With DFT-LDA, we obtain for the (100) surface of Ti3Al (I4/mmm) (3.9 Å film) an average DOS within approximately ±0.2 eV of the Fermi level of 1.479 states/eV per atom.
With r2SCAN meta-GGA, we obtain for the (100) surface of Ni2CuAl (I4/mmm) (9.3 Å film) an average DOS within approximately ±0.2 eV of the Fermi level of 0.426 states/eV per atom.
With r2SCAN meta-GGA, we obtain for the (111) facet of Zr2Ir6B (Fm-3m, #225) (9.3 Å thick) an average DOS within approximately ±0.2 eV of the Fermi level of 0.336 states/eV per atom.
Calculations on the (10-10) facet of PtAu2 (P-3m1, #164) (12.2 Å thick) with TM yield an average DOS within approximately ±0.2 eV of the Fermi level of 0.491 states/eV per atom.